Simulation summary

At the r2SCAN+rVV10//rev-vdW-DF2 level, the elementary step CH3C* → CH2C* + H* on the Al/Cu-terminated θ-CuAl2(101) surface (remark: not checked against measurements; the surface itself rearranges) shows a reaction energy for separately adsorbed reactants and products of 0.10 eV.